At the PBE+D3(BJ) level, AlB₂N₂P (space group Imm2, orthorhombic) (-1.2% biaxial strain in the (001) plane) shows a density of states within about 0.2 eV of the Fermi level of 0.093 states/eV per atom. According to HSE06@PBE, HfPtS₄ (space group P2/m, monoclinic) (-4.5% uniaxial strain along [001], other dimensions held) has a theoretical smallest direct gap of 1.590 eV. According to DFT (PBE), Nb₃WO₈ (space group Immm, orthorhombic) (-1.5% uniaxial strain along [010]) has a density of states within about 0.4 eV of the Fermi level of 0.463 states/eV per atom. According to DFT (PBEsol), CHf2O6 (space group C2) has a density of 6.496 g/cm³, a mean distance to the nearest neighbour of 1.620 Å, a lattice constant a of 8.729 Å, a lattice constant b of 5.888 Å, a lattice constant c of 4.789 Å and a β of the conventional cell of 105.0 °. At the MACE-MPA-0 (machine-learned potential) level, Hf₃Zr₅N₈ (space group P6̄m2, hexagonal) (P-6m2 order with 38% unlike pairs) (remark: without LO-TO splitting) shows a highest zone-center phonon of 606 cm⁻¹. According to DFT (PBE), InAl₂AsP₂ (space group Cm, monoclinic) has a hole mass (harmonic mean over directions) of 0.240 m_e. According to DFT (PBE), SnGe₂SiO₈ (space group Pmmm, orthorhombic) (+0.75% biaxial strain in the (001) plane) (remark: without LO-TO splitting) has a highest zone-center phonon of 827 cm⁻¹. According to MACE-MPA-0 (machine-learned potential), defect stannite zinc indium selenide (space group I4̄2m, tetragonal) has an energy relative to the I-4 structure of -0.96 meV/atom.